First-principles data

transition-state theory on rev-vdW-DF2//r2SCAN+rVV10 predicts that the reaction [C4H10O3Si]H* + Hf(NMe2)4 → [C4H10O3Si]Hf(NMe2)3* + HNMe2 (Hf(NMe2)4 = tetrakis(dimethylamido)hafnium) at a full inhibitor layer of butyltrihydroxysilane (bound by Si(nBu)(OH)3 + NH2* → SiC4H11O3* + NH3; 3.4 per nm²), less one molecule per cell, on a-Si$_3$N$_4$ with 4.3 NH$_2$/nm² and 4.3 NH/nm² (surface cell area 1.16 nm², p = 10 Pa) (remark: not checked against measurements; an unconfirmed saddle; its edge-sharing tetrahedra may be unusually reactive; one patch of a glass that a learned potential made; the reference layer relaxed to a lower form; the slab has a lower form; with estimated vibrations) has a Arrhenius activation energy of the reaction from the adsorbed state (250 °C) of 0.14 eV, a log10 of the rate constant of the reaction from the adsorbed state in s⁻¹ (250 °C) of 8.2, a log10 of the reverse rate constant in s⁻¹ (250 °C) of 8.3 and a log10 of the reaction probability per collision (250 °C) of -0.6. transition-state theory on optB88-vdW//r2SCAN+rVV10 predicts that the reaction O-H* + Ge2H6 → O-GeH2(GeH3)* + H2 on amorphous Si2N2O with 1.7 NH2, 3.4 OH and 3.4 NH per nm² (1.18 nm² cell, gas at 10 Pa) (remark: r2SCAN+rVV10 missed its lab check on sticking probabilities; its edge-sharing tetrahedra may be unusually reactive; one patch of a glass that a learned potential made; the slab has a lower form; with estimated vibrations) has a Arrhenius activation energy of the reaction from the adsorbed state (250 °C) of 1.58 eV, a log10 of the rate constant of the reaction from the adsorbed state in s⁻¹ (250 °C) of -4.0, a log10 of the reverse rate constant in s⁻¹ (250 °C) of -1.6 and a log10 of the reaction probability per collision (250 °C) of -15.5. transition-state theory on r2SCAN+rVV10 gives the reaction [C4H9O3P]H* + Hf(MeCp)2Me(OMe) → [C4H9O3P]Hf(MeCp)2(OMe)* + CH4 (Hf(MeCp)2Me(OMe) = methoxo(methyl)bis(methylcyclopentadienyl)hafnium) at a full inhibitor layer of butylphosphonic acid (bound by BuPO3H2 + OH* → PC4H10O3* + H2O; 3.4 per nm²) on a-SiO$_2$ (4.1 OH/nm²) (surface cell area 1.45 nm², p = 10 Pa) (remark: not checked against measurements; from a constrained structure, not a true saddle; one patch of a glass that a learned potential made; the slab has a lower form; the top may be a constrained point on the way into the layer; with estimated vibrations) a Arrhenius activation energy of the reaction from the adsorbed state (250 °C) of 1.41 eV, a log10 of the prefactor of the reaction from the adsorbed state in s⁻¹ (250 °C) of 11.2, a log10 of the rate constant of the reaction from the adsorbed state in s⁻¹ (250 °C) of -2.4 and a log10 of the reaction probability per collision (250 °C) of -13.6. transition-state theory on ωB97M-V//r2SCAN+rVV10 gives the reaction O-H* + BuCN → O-(BuCN·H)* (BuCN = pentanenitrile) on a-HfO$_2$ (6.7 OH/nm²) (surface cell area 1.19 nm², p = 10 Pa) (remark: r2SCAN+rVV10 missed its lab check on sticking probabilities; one patch of a glass that a learned potential made) a Arrhenius activation energy of the reaction from the adsorbed state (250 °C) of 1.53 eV, a log10 of the rate constant of the reaction from the adsorbed state in s⁻¹ (250 °C) of -4.2, a log10 of the reverse rate constant in s⁻¹ (250 °C) of -1.4 and a log10 of the forward rate per site in s⁻¹, ignoring the reverse reaction (250 °C) of -6.8. transition-state theory on optB88-vdW//r2SCAN+rVV10 gives the reaction O-H* + MoCl5 → O-MoCl4* + HCl at a full inhibitor layer of 3-hexyne (bound by hexyne + H* → C6H11*; 2.7 per nm²) on a-TiO$_2$ (4.1 OH/nm²) (surface cell area 1.46 nm², p = 10 Pa) (remark: not checked against measurements; from a constrained structure, not a true saddle; one patch of a glass that a learned potential made; with estimated vibrations) a Arrhenius activation energy of the reaction from the adsorbed state (400 °C) of 0.86 eV, a log10 of the rate constant of the reaction from the adsorbed state in s⁻¹ (400 °C) of 6.7 and a log10 of the reaction probability per collision (400 °C) of -5.0. transition-state theory on ωB97M-V//r2SCAN+rVV10 gives the reaction EtOH → OEt* + H* (by O-H scission, opening one of the surface's Si-Si bonds; EtOH = ethanol) on Si(100)-(2×1), with one H on each dimer atom (1.18 nm² cell, gas at 10 Pa) (remark: r2SCAN+rVV10 missed its lab check on sticking probabilities) a Arrhenius activation energy of the reaction from the adsorbed state (250 °C) of 1.21 eV, a log10 of the rate constant of the reaction from the adsorbed state in s⁻¹ (250 °C) of 0.0, a log10 of the reverse rate constant in s⁻¹ (250 °C) of -6.0 and a log10 of the reaction probability per collision (250 °C) of -12.7. transition-state theory on HSE06-D3(BJ)//r2SCAN+rVV10 predicts that the reaction [C4H9S]* + Hf(NMe2)4 → NMe2* + [C4H9S]Hf(NMe2)3 (Hf(NMe2)4 = tetrakis(dimethylamido)hafnium) at a full inhibitor layer of butanethiol (bound by BuSH + OH* → C4H9S* + H2O; 5.2 per nm²) on a-InGaZnO$_4$ (6.9 OH/nm²) (surface cell area 1.16 nm², p = 10 Pa) (remark: not checked against measurements; a higher saddle may lie on the way; from a constrained structure, not a true saddle; one patch of a glass that a learned potential made; the slab has a lower form; with estimated vibrations) has a Arrhenius activation energy of the reaction from the adsorbed state (250 °C) of 2.58 eV, a log10 of the rate constant of the reaction from the adsorbed state in s⁻¹ (250 °C) of -15.3, a log10 of the reverse rate constant in s⁻¹ (250 °C) of -1.6 and a log10 of the reaction probability per collision (250 °C) of -28.4. transition-state theory on r2SCAN+rVV10 gives the reaction Hf(NMe2)4 → C8H23HfN4* + H* (by C-H scission; Hf(NMe2)4 = tetrakis(dimethylamido)hafnium) at a full inhibitor layer of HCOOH (bound by HCOOH → CHO2* + ½ H2; 7.4 per nm²) on clean W(110) surface (surface cell area 1.48 nm², p = 10 Pa) (remark: not checked against measurements; the inhibitors move aside, over an unknown barrier; with estimated vibrations) a Arrhenius activation energy of the reaction from the adsorbed state (250 °C) of 1.25 eV, a log10 of the prefactor of the reaction from the adsorbed state in s⁻¹ (250 °C) of 13.1, a log10 of the rate constant of the reaction from the adsorbed state in s⁻¹ (250 °C) of 1.0, a log10 of the reverse rate constant in s⁻¹ (250 °C) of 2.4 and a log10 of the reaction probability per collision (250 °C) of -10.2. transition-state theory on HSE06-D3(BJ)//r2SCAN+rVV10 predicts that the reaction CHO2* + H2 → HCOOH + H* at a full inhibitor layer of HCOOH (bound by HCOOH + OH* → CHO2* + H2O; 4.5 per nm²) on a-Al$_2$O$_3$ (7.2 OH/nm²) (surface cell area 1.11 nm², p = 10 Pa) (remark: r2SCAN+rVV10 missed its lab check on layers' densities and losses; one patch of a glass that a learned potential made; the slab has a lower form) has a Arrhenius activation energy of the reaction from the adsorbed state (250 °C) of 1.41 eV, a log10 of the rate constant of the reaction from the adsorbed state in s⁻¹ (250 °C) of -2.6, a log10 of the reverse rate constant in s⁻¹ (250 °C) of 10.6, a Arrhenius activation energy of desorption of the gaseous product (250 °C) of 0.91 eV, a log10 of the rate constant of desorption of the gaseous product in s⁻¹ (250 °C) of 8.3 and a log10 of the reaction probability per collision (250 °C) of -17.8. transition-state theory on r2SCAN+rVV10 gives the reaction MoCl5 → MoCl4* + Cl* at a full inhibitor layer of 1-hexyne (bound by BuCCH → C6H9* + ½ H2; 5.6 per nm²) on clean TiN(100) (surface cell area 1.78 nm², p = 10 Pa) (remark: not checked against measurements; from a constrained structure, not a true saddle; the adsorbed precursor is ionized, so this holds only at about one per cell; the inhibitors move aside, over an unknown barrier; the rate leaves out the wait in a deeper state, so may be far too fast; the top may be a constrained point on the way into the layer; with estimated vibrations) a Arrhenius activation energy of the reaction from the adsorbed state (400 °C) of 0.86 eV, a log10 of the prefactor of the reaction from the adsorbed state in s⁻¹ (400 °C) of 12.2 and a log10 of the rate constant of the reaction from the adsorbed state in s⁻¹ (400 °C) of 5.7. transition-state theory on optB88-vdW//r2SCAN+rVV10 predicts that the reaction Hf(NMe2)4 → Hf(NMe2)3* + NMe2* (Hf(NMe2)4 = tetrakis(dimethylamido)hafnium) at a full inhibitor layer of aniline (bound by aniline → C6H6N* + ½ H2; 2.0 per nm²), less one molecule per cell, on bare Co(0001) (1.47 nm² cell, gas at 10 Pa) (remark: not checked against measurements; from a constrained structure, not a true saddle; the top may be a constrained point on the way into the layer; with estimated vibrations) has a Arrhenius activation energy of the reaction from the adsorbed state (250 °C) of 0.12 eV, a log10 of the rate constant of the reaction from the adsorbed state in s⁻¹ (250 °C) of 10.9, a log10 of the reverse rate constant in s⁻¹ (250 °C) of 9.3 and a log10 of the forward rate per site in s⁻¹, ignoring the reverse reaction (250 °C) of 4.1. transition-state theory on optB88-vdW//r2SCAN+rVV10 gives the reaction O-H* + SiMe2(NMe2)2 → O-SiMe2(NMe2)* + HNMe2 (SiMe2(NMe2)2 = bis(dimethylamino)dimethylsilane) on hydroxylated monoclinic ZrO$_2$(-111) facet bearing 4.5 bridging OH groups per square nanometer (surface cell area 1.33 nm², p = 10 Pa) (remark: r2SCAN+rVV10 missed its lab check on sticking probabilities; includes a rearrangement of the surface) a Arrhenius activation energy of the reaction from the adsorbed state (250 °C) of 0.87 eV and a log10 of the rate constant of the reaction from the adsorbed state in s⁻¹ (250 °C) of 5.2. transition-state theory on r2SCAN+rVV10 gives the reaction thiophene → C4H4S* (with its ring open) on clean Cu(111) surface (surface cell area 0.88 nm², p = 10 Pa) (remark: this method missed its lab check on sticking probabilities) a Arrhenius activation energy of the reaction from the adsorbed state (250 °C) of 0.51 eV, a log10 of the prefactor of the reaction from the adsorbed state in s⁻¹ (250 °C) of 11.6, a log10 of the rate constant of the reaction from the adsorbed state in s⁻¹ (250 °C) of 6.7, a log10 of the reverse rate constant in s⁻¹ (250 °C) of 7.0 and a log10 of the forward rate per site in s⁻¹, ignoring the reverse reaction (250 °C) of 2.4. transition-state theory on r2SCAN+rVV10 predicts that the reaction O-H* + Ru(EtCp)2 → O-Ru(EtCp)* + EtCpH (Ru(EtCp)2 = bis(ethylcyclopentadienyl)ruthenium) at a full inhibitor layer of butanethiol (bound by BuSH + OH* → C4H9S* + H2O; 3.1 per nm²) on a-Ta$_2$O$_5$ (4.7 OH/nm²) (surface cell area 1.27 nm², p = 10 Pa) (remark: not checked against measurements; from a constrained structure, not a true saddle; one patch of a glass that a learned potential made; the slab has a lower form; with estimated vibrations) has a Arrhenius activation energy of the reaction from the adsorbed state (250 °C) of 1.49 eV, a log10 of the prefactor of the reaction from the adsorbed state in s⁻¹ (250 °C) of 12.0, a log10 of the rate constant of the reaction from the adsorbed state in s⁻¹ (250 °C) of -2.3, a log10 of the reverse rate constant in s⁻¹ (250 °C) of 13.0 and a log10 of the reaction probability per collision (250 °C) of -13.5. transition-state theory on rev-vdW-DF2//r2SCAN+rVV10 predicts that the reaction Ru(EtCp)(NC4H4) → C11H12NRu* + H* (by C-H scission; Ru(EtCp)(NC4H4) = (ethylcyclopentadienyl)(pyrrolyl)ruthenium) at a full inhibitor layer of acetic acid (bound by AcOH → C2H3O2* + ½ H2; 7.6 per nm²), less one molecule per cell, on clean Ru(0001) surface (surface cell area 1.57 nm², p = 10 Pa) (remark: not checked against measurements; the top may be a constrained point on the way into the layer; with estimated vibrations) has a Arrhenius activation energy of the reaction from the adsorbed state (250 °C) of 1.69 eV, a log10 of the rate constant of the reaction from the adsorbed state in s⁻¹ (250 °C) of -3.7, a log10 of the reverse rate constant in s⁻¹ (250 °C) of 8.3 and a log10 of the reaction probability per collision (250 °C) of -17.7. transition-state theory on rev-vdW-DF2//r2SCAN+rVV10 gives the reaction Mo(NMe2)4 → C8H23MoN4* + H* (by C-H scission; Mo(NMe2)4 = tetrakis(dimethylamido)molybdenum) at a full inhibitor layer of (dimethylamino)trimethylsilane (bound by SiMe3(NMe2) → SiC5H14N* + ½ H2; 2.0 per nm²) on clean Mo(110) surface (surface cell area 1.54 nm², p = 10 Pa) (remark: not checked against measurements; with estimated vibrations) a Arrhenius activation energy of the reaction from the adsorbed state (250 °C) of 1.23 eV, a log10 of the rate constant of the reaction from the adsorbed state in s⁻¹ (250 °C) of -2.4, a log10 of the reverse rate constant in s⁻¹ (250 °C) of 8.6 and a log10 of the reaction probability per collision (250 °C) of -17.0. transition-state theory on r2SCAN+rVV10 predicts that the reaction O-H* + hexyne → O-(hexyne·H)* (hexyne = 3-hexyne) on amorphous MoO3 with 4.1 OH per nm² (a model of molybdenum's native oxide) (1.46 nm² cell, gas at 10 Pa) (remark: this method missed its lab check on sticking probabilities; one patch of a glass that a learned potential made) has a Arrhenius activation energy of the reaction from the adsorbed state (250 °C) of 0.73 eV, a log10 of the prefactor of the reaction from the adsorbed state in s⁻¹ (250 °C) of 11.9, a log10 of the rate constant of the reaction from the adsorbed state in s⁻¹ (250 °C) of 4.8 and a log10 of the forward rate per site in s⁻¹, ignoring the reverse reaction (250 °C) of -2.9. transition-state theory on optB88-vdW//r2SCAN+rVV10 predicts that the reaction Ge-H* + SiMe3(NMe2) → Ge-SiMe3* + HNMe2 (SiMe3(NMe2) = (dimethylamino)trimethylsilane) on H-terminated Si$_{0.5}$Ge$_{0.5}$(100)-(2×1) (one H per dimer atom) (surface cell area 1.22 nm², p = 10 Pa) (remark: r2SCAN+rVV10 missed its lab check on sticking probabilities; one random arrangement of the alloy) has a Arrhenius activation energy of the reaction from the adsorbed state (250 °C) of 1.01 eV, a log10 of the rate constant of the reaction from the adsorbed state in s⁻¹ (250 °C) of 1.3, a log10 of the reverse rate constant in s⁻¹ (250 °C) of 1.9 and a log10 of the reaction probability per collision (250 °C) of -10.6. transition-state theory on rev-vdW-DF2//r2SCAN+rVV10 gives the reaction MoCl5 → MoCl4* + Cl* on bare Ir(111) (1.02 nm² cell, gas at 10 Pa) (remark: this method missed its lab check on sticking probabilities) a Arrhenius activation energy of the reaction from the adsorbed state (250 °C) of 0.18 eV, a log10 of the rate constant of the reaction from the adsorbed state in s⁻¹ (250 °C) of 11.2, a log10 of the reverse rate constant in s⁻¹ (250 °C) of 9.4 and a log10 of the forward rate per site in s⁻¹, ignoring the reverse reaction (250 °C) of 4.1.